Simulation summary

formula & symmetry & case & theory & remark & result \\
\hline
rhombohedral ZrNb3C3 (11-20) surface & R3m & 4.7 Å thin film & HSE06 hybrid DFT & - & computed E_g 0.00 eV \\
orthorhombic BaPtNiAl5 (100) surface & Imm2 & 6.2 Å thin film & WC & - & work function φ 3.36 eV \\
orthorhombic Pb4CdS5 & Immm & - & MACE-MPA-0 (machine-learned potential) & - & cell volume per atom 25.9 A^3/atom \\
RhSbSe & P213 & Sn substituting for Sb, 1 in 16 & r2SCAN meta-GGA & - & a-axis length 6.224 Å; mean distance between the dopant and its 4 nearest neighbours 2.648 Å; volume change per atom 0.033 % \\
Sc2RuCo & Fm-3m & (110) surface, 4.4 Å film & r2SCAN meta-GGA & - & density of states N(E) averaged over approximately E_F ± 0.2 eV 0.790 states/eV per atom; spin polarization around the Fermi energy -35.26 %; maximum local spin moment 1.571 Bohr magnetons \\
trigonal V2W6CN7 & P3m1 & S_{N} (site 3 of 7), dopant: S, 14.3% & r2SCAN meta-GGA & - & density of states N(E) averaged over approximately E_F ± 0.4 eV 0.427 states/eV per atom \\
monoclinic Pt2AuAg8 (100) surface & C2/m & 21.0 Å thin film & GGA-PBEsol & - & surface energy per unit area 1.76 J m⁻² \\
monoclinic Be2La2O5 & C2/c & V_{O}× (site 3 of 4), 36-atom supercell & HSE06 hybrid DFT & - & computed largest gap near E_F 2.897 eV; computed gap between the highest occupied and lowest unoccupied levels 2.647 eV \\
tetragonal Nb5S4 & I4/m & P_{S}, 1/12 substitution & r2SCAN meta-GGA & - & density of states N(E) averaged over approximately E_F ± 0.4 eV 0.468 states/eV per atom \\
orthorhombic La4Ga3Sn & Pmm2 & V_{Sn}×, 32-atom supercell & r2SCAN meta-GGA & - & maximum change in position of a host atom 0.094 Å \\
tetragonal ordered Cd0.75Hg0.25S & P-4m2 & - & r2SCAN meta-GGA & - & a-axis length 4.169 Å; c-axis length 11.76 Å \\
tetragonal Nb2CoIr5 & I4/mmm & - & r2SCAN+rVV10 & - & formation energy per atom -0.55 eV per atom \\
tetragonal Mg2CuAl & P4mm & - & WC & doubtful: it includes the strain energy of another functional's geometry & formation energy per atom -0.06 eV per atom \\
monoclinic ordered Mg0.4Cd0.4Hg0.2Te & Cm & P_{Te} (next to 2 Hg and 2 Mg), 1/15 substitution & r2SCAN meta-GGA & - & substitutional energy 1.69 eV \\
MgF2 & Pbcn & (010) surface, 8.3 Å film & HSE06 hybrid DFT & - & electron affinity (EA) 1.61 eV \\
orthorhombic CaBi2O4 & Fdd2 & - & GGA-PBEsol & - & electron effective mass 0.45 m_0 \\
tetragonal NbSiSb (100) surface & P4/nmm & 9.1 Å thin film & TASK & - & work function φ 3.99 eV \\
La2YLu3O9 & P3m1 & S substituting for O (site 7 of 9), 11.1% S & HSE06 hybrid DFT & - & a-axis length 3.737 Å; c-axis length 19.22 Å; mean distance between the dopant and its 4 nearest neighbours 2.654 Å; volume change per atom 10.01 % \\
trigonal VSnS2Se2 & P-3m1 & Al_{Sn}, 1/4 substitution & r2SCAN+D3(BJ) & - & a-axis length 3.521 Å; c-axis length 11.55 Å; mean distance between the dopant and its 6 nearest neighbours 2.422 Å; volume change per atom -5.246 % \\
α-Sn & Fd-3m & Al substituting for Sn, 12.5% Al & OFR2 & - & density of states N(E) averaged over approximately E_F ± 0.4 eV 0.395 states/eV per atom \\
NbWS3Se & - & Se_{S}× (site 2 of 3) in a sheet, supercell size: 36 atoms, reference: pure elements & rev-vdW-DF2 & doubtful: it includes the strain energy of another functional's geometry & E_f 0.67 eV \\
hexagonal YCuP (11-20) surface & P-6m2 & 5.8 Å thin film & HISS & - & computed E_g 0.00 eV \\
tetragonal Hf4NiAl & I422 & Al_{Ni}×, 24-atom supercell & TASK & - & density of states N(E) averaged over approximately E_F ± 0.4 eV 0.934 states/eV per atom \\
cubic Ca6Mg2O & Fm-3m & N_{O}, 1/4 substitution & r2SCAN+rVV10 & - & density of states N(E) averaged over approximately E_F ± 0.4 eV 0.743 states/eV per atom \\
La2YRhPd2Sn3 & Amm2 & (010) surface, 19.6 Å film & r2SCAN meta-GGA & - & surface energy per unit area 1.13 J m⁻² \\
Rh2Cu5 & C2/c & (110) surface, 8.3 Å film & r2SCAN meta-GGA & - & average distance from each atom to its closest neighbor 2.491 Å; geometric slab thickness excluding atomic radii 7.520 Å; shortest interatomic distance 2.401 Å \\
monoclinic Sr2CaIn2As4 & C2/m & - & HSE06 hybrid DFT & - & computed E_g 0.60 eV \\
orthorhombic Al4CO4 & Cmc21 & S_{O} (site 2 of 3), dopant: S, 6.25% & HSE12 & - & computed largest gap near E_F 3.664 eV; computed gap between the highest occupied and lowest unoccupied levels 3.664 eV \\
rhombohedral Ti2Mo2C3 & R-3m & V_{Mo}×, 28-atom supercell & AM05 & - & density of states N(E) averaged over approximately E_F ± 0.4 eV 0.393 states/eV per atom \\
trigonal Mo7CrN8 & P3m1 & W_{Mo} (site 3 of 3), 1/14 substitution & GGA-PBEsol & - & density of states N(E) averaged over approximately E_F ± 0.4 eV 0.435 states/eV per atom \\
trigonal Ta2CuS4 & P3m1 & N_{S} (site 4 of 4), 1/16 substitution & rev-vdW-DF2 & - & density of states N(E) averaged over approximately E_F ± 0.4 eV 0.416 states/eV per atom \\
tetragonal Ta3Cr (110) surface & P4/mmm & 4.5 Å thin film & DFT-LDA & - & computed E_g 0.00 eV \\